{"formula": "Ga4AlIn3N8", "sg": "R-3m", "xc": "PET-OMat-S+D3(BJ) (machine-learned potential)", "formation energy from the elements [eV atom⁻¹]": -0.13}
{"formula": "ordered ZrNCl₀.₅Br₀.₅", "sg": "R3m, No. 160", "xc": "PET-OMat-S+D3(BJ) (machine-learned potential)", "formation energy from the elements [eV atom⁻¹]": -1.98}
{"formula": "AsP₃", "sg": "Cm, No. 8", "xc": "PET-OMAD-S (machine-learned potential)", "remark": "doubtful: it includes the strain energy of another functional's geometry", "formation energy from the elements [eV atom⁻¹]": 0.04}
{"formula": "barium titanium tin oxide (Ba₂TiSnO₆)", "sg": "P4/mmm, No. 123", "xc": "TPSS", "remark": "doubtful: it includes the strain energy of another functional's geometry", "formation energy from the elements [eV atom⁻¹]": -2.73}
{"formula": "Au₃CuIn₂ intermetallic", "sg": "P4mm, No. 99", "xc": "WC", "remark": "doubtful: it includes the strain energy of another functional's geometry", "formation energy from the elements [eV atom⁻¹]": -0.09}
{"formula": "hafnium tin oxide (HfSnO₄)", "sg": "I4₁md, No. 109", "xc": "DFT-PBE", "remark": "doubtful: it includes the strain energy of another functional's geometry", "formation energy from the elements [eV atom⁻¹]": -2.48}
{"formula": "ordered Zr₀.₅Ti₀.₅SnS₄", "sg": "P2, No. 3", "xc": "DFT (LDA)", "formation energy from the elements [eV atom⁻¹]": -1.00}
{"formula": "Ag₅PS₄", "sg": "Cmc2₁, No. 36", "xc": "SCAN", "remark": "doubtful: it includes the strain energy of another functional's geometry", "formation energy from the elements [eV atom⁻¹]": -0.14}